DFT results

With r²SCAN, we obtain for NiCu3 (P63/mmc) a plasma frequency of 5.76 eV, a r.m.s. Fermi speed of 5.56 ×10⁵ m/s, a ρ0λ product of 8.69 ×10⁻¹⁶ Ω m², a lowest plasma frequency ωp of 5.67 eV, an ωp,max of 5.94 eV and a resistivity–mean free path product along the best axis of 8.50 ×10⁻¹⁶ Ω m².

Calculations on ordered Hf0.5Ti2.5Fe2 (P4/mmm, No. 123) with r²SCAN yield an EFG Vzz (Hf) of 0.66 ×10²¹ V/m², a η of the EFG at Hf of 0.00, a Hf quadrupolar coupling constant CQ (absolute value) of 53.4 MHz and a highest zero-field quadrupole resonance frequency of the Hf nuclei of 11.4 MHz.

With r²SCAN, we obtain for C15 YIr2 (Fd-3m, No. 227) an EFG Vzz (Y) of 0.00 ×10²¹ V/m².

Calculations on Sc2MgIn3 (Cmmm) with r²SCAN yield a CIE L* of 80, a CIELAB red-green coordinate a* of -2, a b* of 2 and a chroma C* of 3.